| Compound | Space group | Case | Theory | Remark | Result |
|---|---|---|---|---|---|
| amorphous InGaZnO₄ surface carrying 6.9 × 10¹⁴ OH/cm² | - | band of the O-H stretch of OH bonded to Ga (one mode per cell) at the reacting site before the step O-AlCl2* + H2O → O-AlCl(OH)* + HCl (earlier: AlCl3 monomer binds at O-H and loses Cl as HCl), 1.2 nm² cell | rev-vdW-DF2 | one small patch, and a learned potential made the glass | avg. bond length (stretching bonds) 0.973 Å |
| β-Ga₂O₃ | - | Li–Fe defect pair (LiGa–FeGa), charge -1, spin 2, on the Ga site with 4 O at a mean 1.84 Å and the Ga site with 6 O at a mean 2.00 Å, about C1 symmetry, nucleus: Ga with 6 O at 1.93 to 2.07 Å, 3.03 Å from the atom with the most spin | PBEsol on HSE06 geometries | - | ⁶⁹Ga quadrupolar coupling constant C_Q 18.3 MHz; N↑ − N↓ in the atom's Voronoi cell 0.011 electrons |
| In-Ga-O in the amorphous phase (In:Ga at. ratio 1:2) | - | O atom (bonded to 1 In and 2 Ga; 2.38 Å from the defect) at an O vacancy (charge +2; the missing O was bonded to 3 Ga; nearest metals Ga at 1.9 Å, Ga at 2.1 Å, Ga at 2.4 Å, Ga at 3.1 Å and In at 3.3 Å) | r²SCAN | not checked against measurements; a learned potential made the glass; without the cell's charged background, about 0.2 eV higher per unit of positive charge; with the core hole its sign may differ | O 1s binding energy shift without final-state effects, relative to the O average in the defect-free film -0.48 eV; initial-state O 1s core-level binding energy shift relative to the same atom in the defect-free structure 0.18 eV |
| antipolar orthorhombic (Pbca) HfO2 with Ti on 6.25% of the cation sites | - | clamped to the polar phase's (001) plane at +1% biaxial strain, in its own lowest orientation, one quasi-random Hf30Ti2O64 cell | r²SCAN+rVV10 | not checked against measurements | min(a_pc, b_pc, c_pc) 4.937 Å; length of the middle pseudocubic axis 5.048 Å; longest pseudocubic lattice constant 5.274 Å |
| gas-phase ion-pair formation e⁻ + MnCp(CO)2(PH3) → MnCp(CO)2⁻ + PH3⁺ + e⁻ | - | - | PBE0-D3(BJ)//ωB97X-D3(BJ) | not checked against measurements; the double hybrid and the other functionals disagree | minimum energy thermochemically required for the reaction at 0 K 9.86 eV |
| AlH(CH₃)Cl(a) → AlHCl(a) + CH₃(a) at the Al-terminated NiAl(100) surface | - | - | harmonic transition-state theory on optB88-vdW//rev-vdW-DF2 | the same calculation in rev-vdW-DF2 missed its lab check on barriers | base-10 logarithm of the forward reaction rate constant in s⁻¹ at 200 °C 7.2; base-10 logarithm of the forward reaction rate constant in s⁻¹ at 300 °C 8.2; base-10 logarithm of the forward reaction rate constant in s⁻¹ at 400 °C 8.8; lg(k_rev/s⁻¹) at 300 °C, site-normalised, unit coverages 6.1; log10 γ at 300 °C, γ = reaction probability per gas-surface collision 0.0 |
| wurtzite Al₀.₆₇Sc₀.₃₃N(0001) film sandwiched between Ti-terminated TiN(111) electrodes under short-circuit conditions | - | 8 cation planes thick, ordered alloy with zigzag chains of the rarer cation, rock-salt TiN strained to fit the film, abrupt single-domain model, polarized from bottom to top, with one added H atom in the layer of cation plane 2 from the bottom, one per 55 Å², neutral cell | LDA on r²SCAN+rVV10 geometries | not checked against measurements; the electrode is strained by up to 5.6% | uncorrected formation energy of the extra H referenced to H₂ at 0 K 1.38 eV |
| porous organosilicate glass (SiCOH) with two methyl groups to three Si (modelled as Si27C18O45H54) | - | reaction Si-CH3 + CH3OH → Si-OCH3 + CH4 of one molecule with one Si-CH3 bond, at one 1.84 Å bond picked for a low transition state, with the attacked Si bonded to 3 O and 1 C, and the leaving C to 3 H and 1 Si at angles of 110°, 111° and 111° to the bond, in the product | r²SCAN+rVV10 | the glass is a bond-switching model | separation between the Si under attack and the incoming molecule's O 1.62 Å |
| CuAu-I ordered InGaAs2 | P-4m2 | interstitial Pt, an ordered alloy, in the lowest form on its migration path | r²SCAN | a rival form or path lies close; not checked against measurements | P_min (q = 0), lowest principal value of the elastic dipole tensor P_ij (P > 0 for expansion) 6.1 eV; middle principal value of the elastic dipole tensor P_ij at q = 0 (positive = expands the crystal) 7.5 eV; largest eigenvalue of the defect force-dipole tensor at charge 0 (positive when the defect expands the lattice) 10.0 eV |
| Mo2C | Pbcn | Be migration by the vacancy mechanism, on Mo's site, paired with a vacancy of Mo, axes a < c < b | r²SCAN | not checked against measurements | binding energy of the solute–vacancy pair (positive values mean binding) 0.32 eV |
| Ga-Zn-O in the amorphous phase (Ga:Zn at. ratio 1:1) | - | O vacancy holding one H (charge 0; as H on metal; the missing O was bonded to 1 Ga and 3 Zn; nearest metals Zn at 1.7 Å, Zn at 2.0 Å, Ga at 2.2 Å, Zn at 2.7 Å and Zn at 3.0 Å) | HSE06 on r²SCAN geometries | not checked against measurements; a learned potential made the glass; it may ionize in a larger cell; this form is never the stable one in HSE06 | standard deviation σ of the entire In, Ga and H hyperfine pattern in ESR 5.1 mT; rms width of the whole ESR spectrum from In, Ga and H hyperfine coupling with the dominant nucleus omitted 4.0 mT; participation ratio (PR) of the spin density as a fraction of a roughly 160-atom cell 0.044 |
| NiSi | Pnma, orthorhombic | Sb diffusion by exchange with a vacancy, on Si's site, paired with a vacancy of Si, axes b < a < c | RPBE on r²SCAN geometries | the same calculation in r2SCAN missed its lab check; an upper bound | extrinsic diffusion activation energy (fixed vacancy concentration) 0.89 eV |
| Rh | Fm3̄m, cubic | V on Rh's site at the 1/2⟨110⟩ edge dislocation, Burgers vector 1/2⟨110⟩, line along ⟨112⟩, glide plane (111), one defect per 9.3 Å of line | r²SCAN on PBEsol geometries | this method missed its lab check in other metals | binding energy to the dislocation (positive = attractive) 0.15 eV |
| Ge | Fd3̄m, cubic | ordered alloy with C on 1 of 16 Ge sites, neutral Ge15C cell of symmetry F-43m, in tension along [111], other stresses relaxed | RPBE | - | true tensile stress at 12.5% strain 7.87 GPa; true tensile stress at 15% strain 7.84 GPa; true tensile stress at 16.2% strain 7.99 GPa; true tensile stress at 16.9% strain 8.07 GPa; true tensile stress at 17.5% strain 7.95 GPa; true tensile stress at 20% strain 8.02 GPa |
| the reaction SiH2I2* → SiHI2* + H* on Si-terminated CoSi2(111) precovered with 1.8 PF3 per nm² | - | 1.12 nm² cell | harmonic transition-state theory on RPBE//rev-vdW-DF2 | - | lg(k_rev/s⁻¹) at 300 °C, site-normalised, unit coverages 1.5 |
| (101) surface of α-cristobalite SiO₂ with 4.9 Q³ silanols/nm² | - | band of the Si-O stretch of O bonded to Hf and Si (mixed with the O-C stretch of CH3 bonded to O; one mode per cell) at the reacting site after the step O-H* + Hf(OMe)4 → O-Hf(OMe)3* + MeOH, 1.6 nm² cell | GGA-PBEsol | not checked against measurements; the product may have lower forms | IR intensity per cell with the field normal to the surface 560 km/mol |
| In-Ga-O in the amorphous phase (In:Ga at. ratio 2:1) | - | O atom (bonded to 2 In and 2 Ga; 2.55 Å from the defect) at an O vacancy holding one H (charge -1; as H on metal; the missing O was bonded to 2 In and 1 Ga; nearest metals Ga at 1.9 Å, In at 2.1 Å, In at 2.3 Å, In at 3.2 Å and Ga at 3.3 Å) | LAK on r²SCAN geometries | such values missed their lab check; a learned potential made the glass; metals trap two of the electrons, and in HSE06 such forms are almost never as stable as charge +1 | ¹⁷O QCC (C_Q) -3.15 MHz |
| In-Zn-O in the amorphous phase (In:Zn at. ratio 1:5) | - | H atom (neighbours Zn at 1.69 Å (which has 3 O), Zn at 1.74 Å (3 O), Zn at 1.75 Å (3 O); nearest O at 2.36 and 2.52 Å) at an O vacancy with one H 3.3 Å away (charge 0; as H on metal; the missing O was bonded to 4 Zn; the metals nearest to the vacant site are In at 1.8 Å, Zn at 2.0 Å, Zn at 2.1 Å, In at 2.5 Å and Zn at 3.4 Å) | LAK on r²SCAN geometries | a learned potential made the glass; it may ionize in a larger cell; this form is never the stable one in HSE06 | local s spin magnetization inside the PAW sphere 0.000 electrons |
| bare Pt(111) surface | - | ordered monolayer of the alkyne C10H18 (R-C≡CH → RCC* + ½ H2, R = octyl), 5 molecules per nm², 1 per cell | rev-vdW-DF2 | this kind of calculation missed its lab check; such tilts were far too large | angle between the chain axis and the surface normal 35 degrees |
| extra O atom at an interstitial site near the amorphous Hf₀.₅Zr₀.₅O₂/amorphous SiO₂ interface | - | 4.0 Å into the amorphous Hf0.5Zr0.5O2 from interface 1, bonded to 3 Hf + 1 O at charge +2, bonded to 1 Hf + 1 Si at charge -2 | HSE | one site in one model; the defect moves or rebonds away from this site | total spin magnetization in charge state 0 0.00 μ_B; length of the shortest bond formed by the O atom, with Hf, charge state 0 2.078 Å; IAO-based partial atomic charge on O at total charge 0 -0.78 e |
| cubic Y₂O₃ | - | vacancy–Hf defect pair (VY–HfY), charge -1, spin 1/2, on the Y site with 6 O at a mean 2.28 Å and the Y site with 6 O at a mean 2.28 Å, about C1 symmetry, nucleus: Y with 6 O at 2.11 to 2.40 Å, 2.4 Å from the atom with the most spin | r²SCAN on HSE06 geometries | this charge is never the stable one; the isotropic part lacks core polarization | ⁸⁹Y isotropic hyperfine coupling constant 5.40 MHz; ⁸⁹Y dipolar hyperfine coupling constant T (A∥ = A_iso + 2T) -0.88 MHz |
| amorphous In-Ga-Zn oxide (In:Ga:Zn = 3:2:1) | - | O atom (bonded to 2 In and 1 Ga; 2.86 Å from the defect) at an O vacancy holding one H (charge +1; as H on metal; the missing O was bonded to 1 In, 1 Ga and 1 Zn; nearest metals Ga at 1.8 Å, Zn at 1.9 Å, In at 2.3 Å, Ga at 3.2 Å and Ga at 3.5 Å) | r²SCAN | not checked against measurements; a learned potential made the glass; without the cell's charged background, about 0.2 eV higher per unit of positive charge; with the core hole its sign may differ | O 1s binding energy shift without final-state effects, relative to the O average in the defect-free film 0.04 eV; initial-state O 1s core-level binding energy shift relative to the same atom in the defect-free structure 0.08 eV |
| a-InGaZnO (In:Ga:Zn = 3:1:1) | - | O atom (neighbours Ga at 1.84 Å (which has 4 O), Zn at 2.04 Å (5 O), Zn at 2.17 Å (4 O), In at 2.22 Å (4 O); 2.71 Å from the defect) at an O vacancy (charge 0; the missing O was bonded to 2 In and 2 Zn; nearest metals In at 1.6 Å, In at 1.8 Å, Zn at 2.3 Å, Zn at 2.5 Å and Zn at 3.2 Å) | LAK ΔSCF on r²SCAN geometries | not checked against measurements; a learned potential made the glass; includes a lasting rearrangement of the glass | O 1s BE shift vs. mean O BE of the defect-free film 0.02 eV |
| 4H-SiC | P63mc | S on C's site next to vanadium (V, which isn't a vacancy) on Si's site, 4H polytype, charge 0, spin 3/2, on the quasi-cubic site of C and the quasi-cubic site of Si, about Cs symmetry, nucleus: C with 3 Si at 1.81 to 1.83 Å and 1 V at 2.04 Å, 2.04 Å from the atom with the most spin, mean of 2 alike | PBEsol on HSE06 geometries | - | isotropic ¹³C hyperfine coupling constant -6.69 MHz; b(¹³C) (where A∥ = a + 2b) -0.97 MHz; N↑ − N↓ in the atom's Voronoi cell 0.047 electrons |